Calculated properties

Crystal  Space group  Case  Functional  Theoretical lowest direct bandgap [eV]
In2PSb  P3m1  (11-20) surface plane, 8.7-Å-thick slab  RPBE  1.214